{"formula": "Li2AgIn", "sg": "Fm-3m", "xc": "rVV10", "bulk modulus [GPa]": 38}
{"formula": "Sr₂TiSnO₆", "sg": "Fm3̄m", "xc": "DFT (PBE)", "bulk modulus [GPa]": 155}